1. Ti_6 cluster on the clean m-HfO$_{2}$($\bar{1}$11) surface, lowest flat-lying form: r2SCAN+rVV10 (remark: the program warned about an electronic state; the flat form isn't level) minimum Ti–Ti distance within the cluster 2.31 Å, shortest interatomic distance to O in the surface 1.94 Å, sum of the Hirshfeld spin moments of the cluster atoms 1.5 Bohr magnetons, cluster adhesion energy referenced to the unrelaxed gas-phase cluster in its supported shape (positive means bound) 12.60 eV
2. a 4-atom Ti cluster on Ag(111), lowest flat-lying form: r2SCAN+rVV10 minimum Ti–Ti distance within the cluster 2.49 Å, shortest interatomic distance to Ag in the surface 2.74 Å, Bader charge transfer from the cluster to the support (positive when the cluster loses electrons) 2.08 e, sum of the Hirshfeld spin moments of the cluster atoms 0.7 Bohr magnetons, cluster adhesion energy referenced to the unrelaxed gas-phase cluster in its supported shape (positive means bound) 7.32 eV